First-principles data

crystal; case; theory; remark; result
a-HfO2 (6.7 OH/nm²); "reaction O-H* + Hf(MeCp)2Me(OMe) → O-Hf(MeCp)2(OMe)* + CH4 (Hf(MeCp)2Me(OMe) = methoxo(methyl)bis(methylcyclopentadienyl)hafnium) at a full inhibitor layer of ethanol (bound by EtOH + OH* → C2H5O* + H2O; 5.9 per nm²), less one molecule per cell,, 1.19 nm² supercell, gas pressure 10 Pa"; transition-state theory on rev-vdW-DF2//r²SCAN+rVV10; "not checked against measurements; a spectator ligand has slipped on or left its metal; one patch of a glass that a learned potential made; with estimated vibrations"; "log10 of the net rate per site in s⁻¹ at 150 °C, ignoring competing reactions -25.9; log10 of the net rate per site in s⁻¹ at 250 °C, ignoring competing reactions -21.9; log10 of the net rate per site in s⁻¹ at 350 °C, ignoring competing reactions -19.2"
α-cristobalite SiO2(101) with 4.9 NH2 per nm²; reaction N-H* + Hf(MeCp)2Me(OMe) → N-Hf(MeCp)2(OMe)* + CH4 (Hf(MeCp)2Me(OMe) = methoxo(methyl)bis(methylcyclopentadienyl)hafnium), 1.63 nm² cell, gas at 10 Pa; transition-state theory on ωB97M-V//r²SCAN+rVV10; "r2SCAN+rVV10 missed its lab check on sticking probabilities; the slab has a lower form; the surface is metastable, as it has a lower form; with estimated vibrations"; "log10 of the net rate per site in s⁻¹ at 150 °C, ignoring competing reactions -9.7; log10 of the net rate per site in s⁻¹ at 250 °C, ignoring competing reactions -8.7; log10 of the net rate per site in s⁻¹ at 350 °C, ignoring competing reactions -8.0; log10 of the net rate per site in s⁻¹ at 450 °C, ignoring competing reactions -7.5"